ZrSi2 [Cmcm], gold diffusion via vacancies, substitutional on the Zr site, bound to V_Zr, lattice parameters c < a < b by r2SCAN -> Bader charge of Au (in the lowest state) -0.96 e, magnetic moment of Au (in the lowest state) 0 μB, relaxation volume (in the lowest state) -4.0 Å³, shortest Au-Si distance (in the lowest state) 2.41 Å